Calculated properties

Within PW91, AlN (space group P63/mmc) (started as NiAs type) is found to have a polycrystalline transverse sound velocity of 6.678 km/s and a Debye temperature from elastic wave velocities of 1072 K. Experiment gives AlN (P63mc) a Debye temperature of 1150 K (298 K). Experiment gives AlN (wurtzite, P63mc) a transverse speed of sound of 6333 m/s, or 6.333 km/s.
Within DFT-r2SCAN, Al3P2As (space group P-3m1) (+3% biaxial strain in the (0001) plane, other dimensions held) is found to have a mean nearest-neighbour distance of 2.585 Å, a minimum distance from Al to its nearest neighbors of 2.560 Å and a longest Al–X distance (X = first-shell neighbor) of 2.677 Å.
Within PBE+rVV10L, MoAg (space group Pmma) is found to have a mean density of states in a window of roughly ±0.2 eV centred on EF of 0.828 states/eV per atom and a Fermi velocity averaged over the Fermi surface of 3.828 10⁵ m/s.
Within DFT (LDA), KNaZn2F6 (space group Fm-3m) (+3% uniaxial strain along [001]) is found to have a theoretical bandgap energy of 3.16 eV.